Simulation summary

At the r2SCAN meta-GGA level, Ti<sub>2</sub>WAl (space group P4/mmm, #123) (remark: metallic, and in good metals electrons carry most of the heat) shows an electronic heat conductivity λ<sub>e</sub> at 300 K by the Wiedemann–Franz–Lorenz law of 29 W m⁻¹ K⁻¹, a ratio of bulk modulus to shear modulus of 1.92, a compressional wave velocity of 5.72 km s⁻¹, a S-wave velocity V<sub>S</sub> of 3.17 km s⁻¹, a mean sound speed of 3.54 km s⁻¹, a Θ<sub>D</sub> of 417 K and a κ<sub>min</sub> of 1.1 W m⁻¹ K⁻¹.
At the r2SCAN meta-GGA level, LaNi<sub>2</sub>Al<sub>3</sub> (space group Cmcm, #63) (remark: metallic, and in good metals electrons carry most of the heat) shows an electronic heat conductivity λ<sub>e</sub> at 300 K by the Wiedemann–Franz–Lorenz law of 32 W m⁻¹ K⁻¹, a ratio of bulk modulus to shear modulus of 1.72, a compressional wave velocity of 5.81 km s⁻¹, a S-wave velocity V<sub>S</sub> of 3.33 km s⁻¹, a mean sound speed of 3.70 km s⁻¹, a Θ<sub>D</sub> of 429 K and a κ<sub>min</sub> of 1.1 W m⁻¹ K⁻¹.
At the r²SCAN+rVV10 level, SrCaRhGa (space group R3m) (remark: metallic, and in good metals electrons carry most of the heat) shows an electronic thermal conductivity at 300 K from the Wiedemann–Franz law (r2SCAN) of 28 W m⁻¹ K⁻¹, a ratio of bulk modulus to shear modulus of 3.15, a compressional wave velocity of 3.30 km s⁻¹, a S-wave velocity V<sub>S</sub> of 1.56 km s⁻¹, a mean sound speed of 1.76 km s⁻¹, a Θ<sub>D</sub> of 168 K and a κ<sub>min</sub> of 0.37 W m⁻¹ K⁻¹.
At the r2SCAN meta-GGA level, HoZn<sub>3</sub> (space group Pnma, #62) (remark: metallic, and in good metals electrons carry most of the heat) shows an electronic heat conductivity λ<sub>e</sub> at 300 K by the Wiedemann–Franz–Lorenz law of 21 W m⁻¹ K⁻¹, a ratio of bulk modulus to shear modulus of 1.83, a compressional wave velocity of 4.14 km s⁻¹, a S-wave velocity V<sub>S</sub> of 2.33 km s⁻¹, a mean sound speed of 2.59 km s⁻¹, a Θ<sub>D</sub> of 296 K and a κ<sub>min</sub> of 0.72 W m⁻¹ K⁻¹.